We ran r2SCAN on Pt3Ni5 in I-4m2 and found that its calculated density is 14.54 g/cm3, its average nearest-neighbor distance is 2.567 Å, its lattice parameter a is 3.670 Å, its lattice parameter c is 14.90 Å and its mean distance d_avg of the 12 nearest atoms from the Ni site is 2.601 Å.